| Formula | Symmetry | Functional | Remark | Energy of mixing from Cs2SnCl3I3 and Cs2SnBr3I3 in the Fmm2 structure [meV/atom] |
|---|---|---|---|---|
| Cs2SnBrCl2I3 | Cm | r²SCAN | doubtful: it includes the strain energy of another functional's geometry | 0.232 |